Simulation summary

| Compound | Space group | Functional | Compression modulus [GPa] |
|---|---|---|---|
| CaAgO2 | C2/m | SevenNet-l3i5 (machine-learned potential) | 82 |
| CsTlCl2 | R3m | PET-OMat-S (machine-learned potential) | 15 |
| NaLiPbGeCl6 | R3 | PET-OMAD-S (machine-learned potential) | 14 |
| ordered La2Cu3Zn0.5Cd0.5Sn4 | I-42m | PET-MAD-S 1.6 (machine-learned potential) | 80 |